First-principles data

crystal & case & theory & remark & reaction energy (each species adsorbed separately) [eV] \\
\hline
dissociation of adsorbed Si$_{3}$H$_{8}$ into adsorbed SiH$_{3}$SiHSiH$_{3}$ and H on Co/Si-terminated CoSi(100) with 8.5 preadsorbed Cl atoms per nm² & simulation cell of 1.17 nm² in the surface plane & r2SCAN+rVV10//rev-vdW-DF2 & not checked against measurements; the surface itself rearranges; it may split as it lands; the layer rearranges into a higher form than its reference, and a lower one may exist; the slab's lower magnetic state isn't used & -0.01 \\